DFT results

Q: What does harmonic transition-state theory on optB88-vdW//rev-vdW-DF2 give for O2* → 2 O* on Ir(211) with 1.6 nm⁻² of preadsorbed MeCp (1.82 nm² cell) (remark: the same calculation in rev-vdW-DF2 missed its lab check on clean surfaces' barriers; no saddle was found on the path)?
A: The log10 of the backward rate constant in s⁻¹ (300 °C, per site at unit coverages) is -9.7.